Relaxed structures from a DFT study of an ordered monolayer of the alkyne C14H26 (Ge-H* + R-C≡CH → Ge-CH=CHR*, R = dodecyl) on Ge(111), with one H on each top Ge atom

They can include metastable forms, forms that only their symmetry keeps from distorting, and reference structures, such as a clean host or a free molecule. Many lattices were held, and may come from another functional. Learned potentials proposed many of the starting structures, and made any amorphous part.

A slab (28 C, 18 Ge and 58 H atoms), relaxed in rev-vdW-DF2 with the first 9 atoms held:
104
Lattice="1.9999 10.3921 0 -3.9999 0 0 0 0 48" pbc="T T F"
H 0 0 1
H -2 3.464 1
H 0 6.928 1
Ge 0 0 2.541
Ge -2 3.464 2.541
Ge 0 6.928 2.541
Ge 0 2.309 3.358
Ge -2 5.773 3.358
Ge 0 9.237 3.358
Ge 0.009 2.295 5.82
Ge -2.006 5.766 5.813
Ge -0.007 9.228 5.822
Ge -0.007 4.607 6.638
Ge -1.988 1.144 6.671
Ge -2.009 8.072 6.662
Ge -1.961 1.137 9.141
Ge -0.004 4.589 9.087
Ge -1.985 8.048 9.125
Ge -2.007 3.453 9.93
Ge 0.015 6.885 9.925
Ge -1.957 10.359 9.929
H -1.943 10.358 11.494
C -2.131 3.543 11.879
C -0.123 6.839 11.875
H -1.515 1.568 12.305
H -2.501 4.498 12.276
H -0.872 6.142 12.28
H 1.304 8.333 12.342
C -1.869 2.526 12.711
C 0.555 7.624 12.724
C -2.036 2.551 14.204
C 0.338 7.636 14.206
H -1.075 9.285 14.165
H 0.568 4.199 14.327
H -2.761 1.758 14.479
H -0.384 6.844 14.476
H 0.587 9.774 14.515
H -1.745 4.668 14.561
H -1.084 2.229 14.677
H 1.285 7.391 14.728
C -0.167 8.991 14.727
C -2.485 3.881 14.805
H -3.85 0.226 16.243
C -0.471 8.946 16.224
C -2.681 3.808 16.318
H -0.048 5.478 16.437
H -1.231 8.161 16.414
H 0.565 3.031 16.55
H -2.186 0.655 16.658
H -2.36 5.911 16.726
H -1.742 3.47 16.801
H 0.435 8.62 16.771
C -0.961 10.27 16.807
C 0.878 5.134 16.937
H -0.639 1.492 18.338
C -1.306 10.176 18.293
C 0.634 5.054 18.443
H -2.094 9.411 18.438
H -0.725 6.733 18.53
H -0.132 4.279 18.645
H -2.968 1.865 18.777
H -0.423 9.805 18.848
C -3.766 1.108 18.903
H 0.956 7.152 18.873
H -2.444 4.706 18.95
C 0.183 6.379 19.056
C -0.128 0.996 20.383
H -1.428 2.729 20.442
H -0.935 0.246 20.508
C -0.105 6.289 20.554
H -1.465 7.971 20.632
H -0.878 5.516 20.729
H -3.26 0.598 20.942
H 0.246 3.064 20.899
C -0.567 2.32 21.009
H 0.212 8.384 21.008
H 0.802 5.933 21.082
C -0.566 7.611 21.169
C -0.942 2.196 22.485
H -1.761 1.457 22.593
H -2.218 3.944 22.556
C -0.878 7.504 22.662
H 1.759 9.183 22.75
H -1.652 6.729 22.816
H -0.085 1.777 23.045
H -0.545 4.253 23.028
C -1.367 3.518 23.124
H -0.568 9.593 23.14
H 0.022 7.141 23.197
C -1.346 8.817 23.289
C -1.763 3.385 24.595
H -2.584 2.65 24.683
H 0.966 5.156 24.665
C -1.667 8.701 24.78
H -1.023 0.014 24.886
H -2.448 7.931 24.922
H -0.915 2.961 25.166
C -2.191 4.712 25.221
H -1.366 5.443 25.207
H -3.342 0.399 25.317
H -0.775 8.328 25.317
C 1.873 10.02 25.398
H -2.51 4.587 26.267
H 1.627 9.906 26.466

A slab (28 C, 18 Ge and 58 H atoms), relaxed in rev-vdW-DF2 with the first 9 atoms held:
104
Lattice="1.9999 10.3921 0 -3.9999 0 0 0 0 48" pbc="T T F"
H 0 0 1
H -2 3.464 1
H 0 6.928 1
Ge 0 0 2.541
Ge -2 3.464 2.541
Ge 0 6.928 2.541
Ge 0 2.309 3.358
Ge -2 5.773 3.358
Ge 0 9.237 3.358
Ge -0.001 2.291 5.82
Ge -2.002 5.756 5.816
Ge -0.008 9.219 5.814
Ge -2.009 8.064 6.649
Ge -2.001 1.133 6.658
Ge -0.001 4.601 6.655
Ge -1.993 1.103 9.121
Ge 0.005 4.588 9.116
Ge -2.028 8.039 9.105
Ge -1.991 3.423 9.902
Ge -0.031 6.889 9.936
Ge -1.989 10.339 9.939
H -1.981 3.443 11.466
C 0.047 6.925 11.888
C -1.89 10.275 11.897
H -2.311 1.27 12.083
H -0.001 4.842 12.228
H 0.115 7.928 12.331
H 1.424 9.592 12.416
C -3.003 0.596 12.606
C 0.086 5.842 12.676
C -2.807 0.552 14.091
H -1.93 2.528 14.136
C 0.271 5.848 14.169
H -2.427 7.563 14.271
H 0.131 10.389 14.303
H -2.957 5.093 14.419
H 0.373 2.491 14.633
H -0.128 7.94 14.578
H -1.619 10.372 14.576
C -2.669 1.944 14.721
H -0.655 5.47 14.651
C 0.661 7.192 14.78
H -1.284 1.298 16.242
C -2.227 1.877 16.181
H -1.287 3.823 16.233
C 0.91 7.116 16.286
H -1.688 8.758 16.379
H -2.337 6.331 16.496
H 0.634 9.228 16.676
H -2.97 1.301 16.767
C -2.014 3.241 16.834
H -2.958 3.818 16.811
H -0.017 6.789 16.797
C 1.382 8.439 16.888
H -0.576 2.538 18.286
C -1.51 3.134 18.272
H -0.524 5.06 18.336
C -2.369 8.366 18.394
H -0.936 9.984 18.483
H -1.634 7.565 18.605
H -0.604 0.091 18.79
H -2.241 2.56 18.875
C -1.253 4.484 18.94
H -2.186 5.08 18.94
H 0.697 8.061 18.905
C -1.869 9.679 18.995
H 0.201 3.757 20.367
C -0.732 4.352 20.371
H 0.256 6.277 20.457
C -1.615 9.593 20.499
H -2.175 0.814 20.603
H -0.885 8.786 20.701
H 0.159 1.314 20.919
H -1.459 3.77 20.971
H 1.45 9.288 21.01
C -3.108 0.505 21.113
C -0.473 5.694 21.055
H -1.406 6.29 21.062
H -3.021 4.951 22.477
C 0.046 5.548 22.485
C -2.853 0.402 22.617
H 1.041 7.467 22.593
H -1.435 2.032 22.736
H -0.114 9.991 22.806
H -3.784 0.079 23.122
H -3.105 2.504 23.066
H -0.683 4.96 23.078
C -2.361 1.703 23.248
C 0.304 6.883 23.181
H -0.626 7.484 23.18
H -2.258 6.138 24.61
C 0.811 6.734 24.616
C -2.094 1.591 24.75
H -2.202 8.675 24.737
H -1.343 0.798 24.925
H -0.686 3.251 24.882
H -2.367 3.698 25.249
H 0.079 6.148 25.203
H -3.015 1.253 25.26
C 1.063 8.077 25.302
C -1.613 2.903 25.368
H 0.136 8.668 25.369
H 1.454 7.947 26.324
H -1.405 2.797 26.445

A slab (28 C, 18 Ge and 58 H atoms), relaxed in rev-vdW-DF2 with the first 9 atoms held:
104
Lattice="1.9999 10.3921 0 -3.9999 0 0 0 0 48" pbc="T T F"
H 0 0 1
H -2 3.464 1
H 0 6.928 1
Ge 0 0 2.541
Ge -2 3.464 2.541
Ge 0 6.928 2.541
Ge 0 2.309 3.358
Ge -2 5.773 3.358
Ge 0 9.237 3.358
Ge -0.004 2.303 5.818
Ge -2.008 5.77 5.812
Ge 0 9.236 5.819
Ge -0.01 4.615 6.647
Ge -2.004 1.154 6.67
Ge -2 8.078 6.652
Ge -2.001 1.156 9.142
Ge 0.015 4.612 9.104
Ge -1.979 8.051 9.11
Ge 0.025 6.908 9.944
Ge -2.001 10.359 9.909
Ge -1.985 3.475 9.951
H -2.003 10.32 11.473
C -2.116 3.532 11.913
C -0.015 6.846 11.902
H -3.562 2.003 12.076
H -0.137 5.848 12.34
H 0.2 8.917 12.262
H -1.521 4.289 12.442
C -2.955 2.75 12.607
C 0.06 7.919 12.702
C -3.2 2.803 14.085
H 0.095 0.761 14.195
C -0.051 7.9 14.202
H -0.197 3.259 14.257
H -1.4 6.225 14.354
H -0.78 8.68 14.502
H -2.465 3.467 14.577
H 0.3 5.792 14.57
H 0.913 8.241 14.638
H -2.207 0.952 14.653
C -3.206 1.419 14.75
C -0.454 6.563 14.819
C -3.62 1.481 16.22
H -0.591 2.01 16.296
C -0.629 6.626 16.336
H 1.538 9.884 16.314
H -2.039 4.992 16.459
H -1.361 7.418 16.59
H -0.355 4.508 16.696
H -2.894 2.101 16.783
H 0.325 6.934 16.808
H -0.776 9.975 16.844
C -3.747 0.114 16.89
C -1.089 5.3 16.941
C -0.214 0.204 18.343
H -1.169 0.764 18.383
H 0.873 8.637 18.43
C -1.29 5.356 18.455
H -2.719 3.735 18.567
H -2.017 6.155 18.699
H -1.042 3.234 18.818
H -3.487 0.805 18.925
H -0.339 5.654 18.94
H -1.448 8.673 18.984
C 1.599 9.237 19.015
C -1.771 4.035 19.055
H 0.165 7.403 20.544
C 1.116 9.345 20.462
H 0.173 9.926 20.489
C -1.981 4.099 20.568
H -3.417 2.483 20.686
H -2.706 4.902 20.802
H -1.742 1.98 20.949
H 1.849 9.931 21.05
H -1.032 4.397 21.057
H -2.164 7.411 21.12
C 0.893 7.992 21.137
C -2.47 2.784 21.176
C 0.395 8.112 22.577
H -0.549 8.692 22.589
C -2.685 2.864 22.687
H -0.559 6.172 22.674
H -0.106 1.237 22.813
H 0.585 3.666 22.91
H -2.431 0.753 23.098
H -1.739 3.172 23.174
H 1.111 6.183 23.249
H 1.122 8.706 23.166
C -3.167 1.553 23.309
C 0.169 6.765 23.262
C -0.331 6.891 24.702
H -1.273 7.469 24.708
C -3.401 1.645 24.818
H -1.279 4.93 24.812
H -0.143 2.439 25.021
H 1.181 10.387 24.965
H -2.468 1.971 25.313
H 0.394 7.486 25.29
H -1.133 9.92 25.275
C -3.876 0.327 25.428
H 0.387 4.963 25.432
C -0.552 5.538 25.377
H -0.937 5.652 26.403
H -0.05 0.418 26.512

A slab (14 C, 12 Ge and 30 H atoms), relaxed in rev-vdW-DF2 with the first 6 atoms held:
56
Lattice="0 6.9281 0 -3.9999 0 0 0 0 48" pbc="T T F"
H 0 0 1
H -2 3.464 1
Ge 0 0 2.541
Ge -2 3.464 2.541
Ge 0 2.309 3.358
Ge -2 5.773 3.358
Ge -0.011 2.3 5.819
Ge -1.993 5.769 5.818
Ge -3.991 4.606 6.65
Ge -2.012 1.144 6.668
Ge -1.975 1.118 9.136
Ge -3.976 4.594 9.105
Ge -1.972 3.441 9.91
Ge -3.973 6.881 9.951
H -1.963 3.511 11.471
C -0.156 0.008 11.899
H -2.668 1.468 12.225
H -0.976 6.345 12.334
C -3.475 0.869 12.67
H -1.088 2.837 13.581
H -3.413 3.314 13.849
C -3.779 1.189 14.102
C -0.217 2.659 14.238
H -0.573 0.519 14.481
H -2.884 1.026 14.735
H -1.829 4.735 15.12
H -0.147 5.174 15.434
C -0.563 3.064 15.669
C -0.974 4.532 15.795
H -1.381 2.421 16.046
H -3.695 2.869 16.329
H -2.599 6.613 16.705
H -0.915 0.112 17.037
C -1.345 4.927 17.225
C -1.747 6.393 17.378
H -2.173 4.282 17.579
H -0.489 4.712 17.894
H -3.361 1.542 18.303
H -1.675 1.951 18.643
C -2.124 6.769 18.811
C -2.514 1.31 18.977
H -2.959 6.127 19.151
H -1.274 6.539 19.483
H -0.11 3.395 19.906
H -2.424 3.787 20.259
C -2.893 1.679 20.412
C -3.269 3.15 20.585
H -3.738 1.044 20.741
H -2.051 1.434 21.088
H -0.894 5.238 21.512
H -3.214 5.65 21.919
C -3.658 3.514 22.018
C -0.052 4.982 22.177
H -0.494 2.866 22.34
H -2.815 3.28 22.695
H -0.36 5.214 23.209

A slab (14 C, 12 Ge and 30 H atoms), relaxed in rev-vdW-DF2 with the first 6 atoms held:
56
Lattice="0 6.9281 0 -3.9999 0 0 0 0 48" pbc="T T F"
H 0 0 1
H -2 3.464 1
Ge 0 0 2.541
Ge -2 3.464 2.541
Ge 0 2.309 3.358
Ge -2 5.773 3.358
Ge -0.009 2.294 5.816
Ge -1.993 5.767 5.816
Ge -3.99 4.601 6.645
Ge -2.01 1.142 6.671
Ge -2.018 1.164 9.138
Ge -3.986 4.602 9.099
Ge -0.021 6.899 9.91
Ge -1.979 3.476 9.958
H -0.029 6.814 11.471
C -1.81 3.404 11.914
H -3.205 1.845 12.174
H -1.051 4.05 12.379
C -2.458 2.493 12.654
H -0.831 0.56 13.637
H -2.507 0.046 13.817
C -2.199 2.178 14.096
C -1.739 0.716 14.25
H -1.437 2.864 14.506
H -3.122 2.322 14.694
H -0.138 5.596 15.194
H -1.823 5.121 15.437
C -1.459 0.31 15.695
C -1.024 5.779 15.834
H -0.675 0.968 16.117
H -2.364 0.484 16.31
H -3.429 3.704 16.779
H -1.115 3.267 17.082
C -0.703 5.383 17.275
C -0.294 3.919 17.437
H -3.893 6.034 17.66
H -1.584 5.588 17.915
H -2.707 1.837 18.377
H -0.395 1.437 18.721
C -3.937 3.546 18.877
C -3.553 2.077 19.051
H -3.105 4.188 19.225
H -0.796 3.78 19.537
H -1.957 6.924 19.984
H -3.643 6.533 20.338
C -3.172 1.713 20.487
C -2.797 0.241 20.663
H -2.326 2.348 20.813
H -0.014 1.961 21.163
H -1.168 5.086 21.579
H -2.843 4.667 21.999
C -2.408 6.805 22.096
C -2.006 5.338 22.25
H -1.575 0.528 22.42
H -3.252 0.104 22.773
H -1.689 5.107 23.28

A slab (14 C, 12 Ge and 30 H atoms), relaxed in rev-vdW-DF2 with the first 6 atoms held:
56
Lattice="0 6.9281 0 -3.9999 0 0 0 0 48" pbc="T T F"
H 0 0 1
H -2 3.464 1
Ge 0 0 2.541
Ge -2 3.464 2.541
Ge 0 2.309 3.358
Ge -2 5.773 3.358
Ge -0.005 2.305 5.817
Ge -1.99 5.761 5.817
Ge -2.007 1.139 6.644
Ge -3.988 4.608 6.671
Ge -2.01 1.141 9.097
Ge -3.979 4.631 9.139
Ge -1.976 3.438 9.909
Ge -0.017 0.016 9.956
H -1.965 3.354 11.471
C -0.176 6.882 11.912
H -2.802 5.303 12.168
H -0.92 0.615 12.381
C -3.535 5.966 12.651
H -1.14 4.034 13.651
H -3.462 3.531 13.842
C -3.781 5.663 14.098
C -0.236 4.201 14.266
H -0.541 6.353 14.509
H -2.853 5.815 14.686
H -1.805 2.139 15.197
H -0.121 1.692 15.484
C -0.521 3.805 15.712
C -0.938 2.34 15.856
H -1.315 4.457 16.125
H -3.622 3.993 16.332
H -2.465 0.211 16.755
H -0.779 6.778 17.151
C -1.289 1.949 17.292
C -1.645 0.471 17.454
H -2.134 2.572 17.645
H -0.437 2.192 17.957
H -3.131 5.228 18.337
H -1.452 4.953 18.815
C -2.059 0.101 18.879
C -2.357 5.541 19.065
H -2.949 0.693 19.166
H -1.257 0.402 19.581
H -3.83 3.349 19.941
H -2.154 3.125 20.45
C -2.819 5.185 20.479
C -3.077 3.692 20.678
H -3.74 5.751 20.715
H -2.06 5.527 21.21
H -0.561 1.477 21.563
H -2.886 1.262 22.116
C -3.555 3.34 22.087
C -3.807 1.845 22.28
H -0.48 3.905 22.306
H -2.807 3.689 22.823
H -0.173 1.619 23.294
